Calculated properties

Within PBEsol against the same mixture relaxed again, Zr2Ge (#140) (compare: mixture) is found to have a formation energy with respect to competing phases (PBEsol) of -22 meV atom⁻¹.
Within PBEsol against the same mixture relaxed again, C15 LaPt2 (compare: mixture) is found to have a formation energy with respect to competing phases (PBEsol) of -31 meV atom⁻¹.
Ti3S (#63) (compare: mixture) was studied in PBEsol against the same mixture relaxed again, where its formation energy with respect to competing phases (PBEsol) equals -16 meV atom⁻¹.
Ta4AlC3 MAX phase (compare: mixture) was studied in PBEsol against the same mixture relaxed again, where its formation energy with respect to competing phases (PBEsol) equals 0.0 meV atom⁻¹.